{"compound": "triclinic sodium orthogermanate", "space_group": "P-1", "system": "Yb dopant on a Na site, most favourable growth environment for this defect, position 2i, (x, y, z) = (0.26, 0.24, 0.01)", "method": "r²SCAN with HSE06 band edges", "remark": "further charges may be stable", "defect formation energy with E_F halfway between the VBM and CBM [eV]": 0.39}
{"compound": "monoclinic zirconium dioxide", "system": "La–Si complex (La_Zr–Si_Zr)", "method": "HSE06", "magnetic moment (q = 0) [μB]": 1, "magnetic moment (q = -1) [μB]": 0}
{"compound": "trigonal gallium aluminum oxide (Ga2Al4O9)", "space_group": "P-3c1", "system": "(10-11) surface plane, top layer 3 O, then GaAl2, from the bulk band edges", "method": "HSE06", "E_vac − E_VBM [eV]": 9.27}
{"compound": "α-aluminum oxide", "system": "La–vacancy complex (La_Al–V_O)", "method": "PBE0", "ε(2+/+) − E_v [eV]": 4.59, "ε(+/0) − E_v [eV]": 5.07, "acceptor ionization energy (0/−) [eV]": 7.37, "ε(−/2−) − E_v [eV]": 8.33}